First-principles data

GGA-PBEsol run on orthorhombic BaPaRhIr (Pmmn, No. 59), compare: elements finished: E_g (PBEsol) = 0.00 eV